Calculated properties

## tetragonal WTiLa2S6 (#124)
r²SCAN+rVV10 results
net magnetization: 0.0 μB/atom